DFT results

tetragonal Ta2Ti2WRu3 in #99 ((2,2) superlattice) was studied in DFT (LDA), where its density of states within about 0.4 eV of the Fermi level equals 0.603 states/eV per atom. Within LAK, VAu2 in C2/m is found to have a density of states within about 0.4 eV of the Fermi level of 0.747 states/eV per atom. hexagonal Ni3Cd in #194 was studied in DFT-PBEsol, where its density of states within about 0.4 eV of the Fermi level equals 1.300 states/eV per atom, its spin polarisation near the Fermi level equals -39.85 % and its largest spin moment on one atom equals 0.385 μB. Within MS-PBEl, MgAgHf2Zr2Pd2 in P4mm (3 + 3 superlattice) is found to have a density of states within about 0.4 eV of the Fermi level of 0.540 states/eV per atom. orthorhombic Pt2Rh2CuAl3 in #47 ((1,1) superlattice) was studied in DFT-PBEsol, where its density of states within about 0.4 eV of the Fermi level equals 0.284 states/eV per atom. Within DFT (LDA), orthorhombic LaYScGaC in #47 ((1,1) superlattice) is found to have a density of states within about 0.4 eV of the Fermi level of 0.610 states/eV per atom. monoclinic Mn2FeCo in #12 ((2,2) superlattice) was studied in vdW-DF2, where its density of states within about 0.4 eV of the Fermi level equals 1.343 states/eV per atom. monoclinic FeReAu2Ga4 in #10 ((2,2) superlattice) was studied in DFT-HSE06, where its density of states within about 0.4 eV of the Fermi level equals 0.292 states/eV per atom, its spin polarisation near the Fermi level equals 1.55 % and its largest spin moment on one atom equals 2.511 μB. Ta2Mo3W3 in Pmmn (2 + 2 superlattice) was studied in DFT-HSE06, where its density of states within about 0.4 eV of the Fermi level equals 0.348 states/eV per atom. Within DFT-r2SCAN, HfZrTiAlN in Amm2 (1 + 1 superlattice) is found to have a density of states within about 0.4 eV of the Fermi level of 0.513 states/eV per atom. trigonal AgCu3Au3In in #156 ((2,2) superlattice) was studied in TM (remark: doubtful: the k-mesh, or the interpolation on it, may be too coarse), where its density of states within about 0.4 eV of the Fermi level equals 0.291 states/eV per atom. tetragonal SrCaMg2Cu4 in #123 ((1,1) superlattice) was studied in DFT (LDA), where its density of states within about 0.4 eV of the Fermi level equals 0.434 states/eV per atom. Within SCAN+rVV10, hexagonal Ir2SnPb in #187 is found to have a density of states within about 0.4 eV of the Fermi level of 0.500 states/eV per atom. Within optB88-vdW, MnP-type PdGe in #62 is found to have a density of states within about 0.4 eV of the Fermi level of 0.302 states/eV per atom. Within r2SCAN+rVV10, rhombohedral BaLa2Co in #160 is found to have a density of states within about 0.4 eV of the Fermi level of 0.988 states/eV per atom. Within vdW-DF3-opt2, tetragonal CoIn2 in #123 is found to have a density of states within about 0.4 eV of the Fermi level of 0.681 states/eV per atom. cubic SiTe2 in #205 was studied in BEEF-vdW, where its density of states within about 0.4 eV of the Fermi level equals 0.644 states/eV per atom. Within DFT-HSE06, orthorhombic TiAlRu in #51 ((2,2) superlattice) is found to have a density of states within about 0.4 eV of the Fermi level of 0.440 states/eV per atom. Within DFT-PBEsol, Mn2CoSn in F-43m (remark: doubtful) is found to have a density of states within about 0.4 eV of the Fermi level of 0.982 states/eV per atom, a spin polarisation near the Fermi level of 51.77 % and a largest spin moment on one atom of 2.970 μB. monoclinic Fe2Co2Ni3Pd3 in #6 ((1,1) superlattice) was studied in DFT-PBEsol, where its density of states within about 0.4 eV of the Fermi level equals 1.086 states/eV per atom, its spin polarisation near the Fermi level equals -61.61 % and its largest spin moment on one atom equals 2.695 μB. Pd4GeSi in P4/mmm was studied in mTASK, where its density of states within about 0.4 eV of the Fermi level equals 0.354 states/eV per atom. Within DFT-HSE06, Ru2Co2Cu2AlGa in P4mm (2 + 2 superlattice) (remark: doubtful: the cell isn't fully relaxed) is found to have a density of states within about 0.4 eV of the Fermi level of 0.375 states/eV per atom, a spin polarisation near the Fermi level of -38.45 % and a largest spin moment on one atom of 1.883 μB. Within HISS, hexagonal YAgGe in #194 is found to have a density of states within about 0.4 eV of the Fermi level of 0.203 states/eV per atom. Cr2B3 in Cmcm was studied in DFT-r2SCAN, where its density of states within about 0.4 eV of the Fermi level equals 0.588 states/eV per atom.